{"compound": "NiRhAsO6", "space_group": "P-31c", "method": "r2SCAN+U", "mean force-constant self-term for Ni [N/m]": 138, "mean force-constant self-term for Rh [N/m]": 626, "mean force-constant self-term for As [N/m]": 405, "mean force-constant self-term for O [N/m]": 246}
{"compound": "Na2PtH6", "space_group": "No. 225", "method": "DFT (r2SCAN)", "mean force-constant self-term for Na [N/m]": 32, "mean force-constant self-term for Pt [N/m]": 581, "mean force-constant self-term for H [N/m]": 103}
{"compound": "Y2MoO6", "space_group": "No. 142", "method": "DFT (r2SCAN)", "mean force-constant self-term for Y [N/m]": 221, "mean force-constant self-term for Mo [N/m]": 844, "mean force-constant self-term for O [N/m]": 225}
{"compound": "NiB", "space_group": "No. 63", "method": "DFT (r2SCAN)", "mean force-constant self-term for Ni [N/m]": 178, "mean force-constant self-term for B [N/m]": 209}
{"compound": "CuAu-ordered Ga0.5Al0.5N", "method": "DFT (r2SCAN)", "mean force-constant self-term for Ga [N/m]": 308, "mean force-constant self-term for Al [N/m]": 347, "mean force-constant self-term for N [N/m]": 328}
{"compound": "KH3PO3F", "space_group": "No. 14", "method": "DFT (r2SCAN)", "mean force-constant self-term for K [N/m]": 41, "mean force-constant self-term for H [N/m]": 161, "mean force-constant self-term for P [N/m]": 996, "mean force-constant self-term for O [N/m]": 379, "mean force-constant self-term for F [N/m]": 177}
{"compound": "SbSe2", "space_group": "No. 12", "method": "r2SCAN+rVV10", "mean force-constant self-term for Sb [N/m]": 99, "mean force-constant self-term for Se [N/m]": 99}
{"compound": "Ca6Ni5O15", "space_group": "No. 4", "method": "r2SCAN+U", "mean force-constant self-term for Ca [N/m]": 114, "mean force-constant self-term for Ni [N/m]": 507, "mean force-constant self-term for O [N/m]": 196}
{"compound": "MgV2O4", "space_group": "No. 8", "method": "r2SCAN+U", "mean force-constant self-term for Mg [N/m]": 197, "mean force-constant self-term for V [N/m]": 304, "mean force-constant self-term for O [N/m]": 209}
{"compound": "Y2Ag2Se3S", "space_group": "No. 8", "method": "DFT (r2SCAN)", "mean force-constant self-term for Ag [N/m]": 43, "mean force-constant self-term for Y [N/m]": 104, "mean force-constant self-term for Se [N/m]": 100, "mean force-constant self-term for S [N/m]": 95}
{"compound": "Mg2ScCr3Se8", "space_group": "No. 166", "method": "DFT (r2SCAN)", "mean force-constant self-term for Mg [N/m]": 95, "mean force-constant self-term for Sc [N/m]": 126, "mean force-constant self-term for Cr [N/m]": 154, "mean force-constant self-term for Se [N/m]": 123}
{"compound": "Mg2ZnTeO6", "space_group": "No. 146", "method": "DFT (r2SCAN)", "mean force-constant self-term for Mg [N/m]": 175, "mean force-constant self-term for Zn [N/m]": 135, "mean force-constant self-term for Te [N/m]": 762, "mean force-constant self-term for O [N/m]": 233}
{"compound": "IrTe6I3", "space_group": "No. 167", "method": "r2SCAN+rVV10", "mean force-constant self-term for Ir [N/m]": 249, "mean force-constant self-term for Te [N/m]": 116, "mean force-constant self-term for I [N/m]": 43}
{"compound": "Al3O4F", "space_group": "No. 9", "method": "DFT (r2SCAN)", "mean force-constant self-term for Al [N/m]": 352, "mean force-constant self-term for O [N/m]": 312, "mean force-constant self-term for F [N/m]": 145}
{"compound": "GeSbSe", "space_group": "Pnna", "method": "r2SCAN+rVV10", "mean force-constant self-term for Ge [N/m]": 182, "mean force-constant self-term for Sb [N/m]": 121, "mean force-constant self-term for Se [N/m]": 116}
{"compound": "BaCuV2O7", "space_group": "No. 62", "method": "DFT (r2SCAN)", "mean force-constant self-term for Ba [N/m]": 89, "mean force-constant self-term for Cu [N/m]": 194, "mean force-constant self-term for V [N/m]": 784, "mean force-constant self-term for O [N/m]": 245}
{"compound": "BiInS2", "space_group": "No. 160", "method": "r2SCAN+rVV10", "mean force-constant self-term for Bi [N/m]": 89, "mean force-constant self-term for In [N/m]": 27, "mean force-constant self-term for S [N/m]": 64}
{"compound": "TiPdGe", "space_group": "No. 189", "method": "DFT (r2SCAN)", "mean force-constant self-term for Ti [N/m]": 114, "mean force-constant self-term for Pd [N/m]": 134, "mean force-constant self-term for Ge [N/m]": 178}
{"compound": "SrCuScTe2Se", "space_group": "No. 63", "method": "r2SCAN+rVV10", "mean force-constant self-term for Sr [N/m]": 57, "mean force-constant self-term for Cu [N/m]": 56, "mean force-constant self-term for Sc [N/m]": 87, "mean force-constant self-term for Te [N/m]": 95, "mean force-constant self-term for Se [N/m]": 104}
{"compound": "ordered In0.25Al0.75Te", "space_group": "No. 186", "method": "r2SCAN+rVV10", "mean force-constant self-term for In [N/m]": 125, "mean force-constant self-term for Al [N/m]": 126, "mean force-constant self-term for Te [N/m]": 106}
{"compound": "Ag2AsPS4", "space_group": "P1", "method": "r2SCAN+rVV10", "mean force-constant self-term for Ag [N/m]": 59, "mean force-constant self-term for As [N/m]": 173, "mean force-constant self-term for P [N/m]": 203, "mean force-constant self-term for S [N/m]": 141}
{"compound": "CuZrTiO5", "space_group": "No. 19", "method": "DFT (r2SCAN)", "mean force-constant self-term for Cu [N/m]": 210, "mean force-constant self-term for Zr [N/m]": 282, "mean force-constant self-term for Ti [N/m]": 401, "mean force-constant self-term for O [N/m]": 214}
{"compound": "Na2SrP4O12", "space_group": "No. 125", "method": "DFT (r2SCAN)", "mean force-constant self-term for Na [N/m]": 52, "mean force-constant self-term for Sr [N/m]": 126, "mean force-constant self-term for P [N/m]": 1028, "mean force-constant self-term for O [N/m]": 382}
{"compound": "TiRuSi", "space_group": "Pnma", "method": "DFT (r2SCAN)", "mean force-constant self-term for Ti [N/m]": 128, "mean force-constant self-term for Ru [N/m]": 251, "mean force-constant self-term for Si [N/m]": 220}